Simulation summary

| Formula | System | Functional | Remark | E_t − E_v (+1/0), Si0.75Ge0.25 [eV] |
|---|---|---|---|---|
| regular Si-Si bond with added 2 H near the interface of SiO2 on Si0.75Ge0.25(001) strained to Si | 1.6 Å into the Si0.75Ge0.25 from interface 1 | HISS | one site in one model; one charge is only metastable; the defect moves or rebonds away from this site; includes a wider rearrangement of the stack; its depth differs with its charge; the same calculation in HSE06 missed its lab check | -0.54 |